At the r2SCAN+U+rVV10 level, C4CoF3O4Si (space group Cmce, #64) shows a principal EFG component V_zz at the Co site of 11.4 ×10²¹ V/m², a cobalt electric field gradient (EFG) asymmetry parameter of 0.00, an absolute value of the nuclear quadrupole coupling constant of cobalt of 116 MHz, a highest zero-field quadrupole resonance frequency of the Co nuclei of 24.8 MHz, a principal EFG component V_zz at the Si site of -3.35 ×10²¹ V/m² and a silicon electric field gradient (EFG) asymmetry parameter of 0.07. According to DFT-r2SCAN, BaMg5Sn2 (space group Immm, #71) (remark: metallic, and in good metals electrons carry most of the heat) has an electronic thermal conductivity LσT at 300 K (Wiedemann–Franz) of 10 W/m-K, a K/G of 1.29, a longitudinal wave velocity of 4.63 km s⁻¹, a transverse sound velocity of 2.86 km s⁻¹, a v_m of 3.15 km s⁻¹, a θ_D of 311 K and a minimum lattice thermal conductivity κ_min of 0.63 W/m-K. At the r2SCAN+U+rVV10 level, Cr2MoO8 (space group Cm, #8) shows a mean atoms-in-molecules (AIM) basin volume for Cr of 6.9 Å3, a mean atoms-in-molecules (AIM) basin volume for Mo of 9.2 Å3 and a mean atoms-in-molecules (AIM) basin volume for O of 14.7 Å3. According to DFT-r2SCAN, Y2GaAlGe (space group Pmmn) has an imaginary part of the interband dielectric function at 0.5 eV of 44, an imaginary part of the interband dielectric function at 0.75 eV of 42, an imaginary part of the interband dielectric function at 1 eV of 25, an imaginary part of the interband dielectric function at 1.25 eV of 25, an imaginary part of the interband dielectric function at 1.5 eV of 22 and an imaginary part of the interband dielectric function at 2 eV of 15. According to r2SCAN+U, FrMo2O6 (space group Fd-3m, #227) has a magnetic moment per atom of 0.1 μB per atom. At the r2SCAN+rVV10 level, Cu2Se4Ta (space group P-42m, #111) shows a Cu 3d projected DOS at the Fermi level (states/eV per Cu atom) of 0.52, a Ta 5d projected DOS at the Fermi level (states/eV per Ta atom) of 0.13 and a Se 4p projected DOS at the Fermi level (states/eV per Se atom) of 0.73. At the DFT-r2SCAN level, Mg2Ni9Y (space group R-3m, #166) shows an Y 4d projected DOS at the Fermi level (states/eV per Y atom) of 0.27 and a Ni 3d projected DOS at the Fermi level (states/eV per Ni atom) of 0.70. According to DFT-r2SCAN, K3O4Tc (space group Pmn21, #31) has a V/N of 19 Å³/atom. At the DFT-r2SCAN level, Ba3Ag3In8 (space group C2/m) shows an In 5p orbital occupancy per atom of 2.3 and a barycentre of the filled part of the In 5p band referenced to the Fermi energy of -2.44 eV. At the r2SCAN+rVV10 level, K6P4Tc (space group P63mc, #186) shows a site-projected magnetic moment of Tc of 0.47 μB. At the DFT-r2SCAN level, CaLaPdAu (space group Amm2) shows a volume-specific absorption cross-section σ_abs/V of a small sphere in H₂O (400–700 nm) of 23 μm²/μm³ and a volume-specific absorption cross-section σ_abs/V of a small sphere in H₂O (700–1350 nm) of 8.6 μm²/μm³. According to r2SCAN shifted to the HSE06 gap + spin-orbit coupling, CsF8LiU (space group I-4, #82) has an ordinary refractive index at 589 nm of 1.60 and an index of refraction for c-polarized light (589 nm) of 1.65.